formula; system; functional; mixing enthalpy ΔH_mix with respect to Hf2Zr2S5Se3 and Hf2Zr2Te5Se3 in the same 2D structure [meV per atom]
Hf2Zr2Te3S2Se3; 2D sheet; PBEsol; -4.516
Hf2Zr2Te4SSe3; 2D sheet; PET-OMAD-S (machine-learned potential); 2.812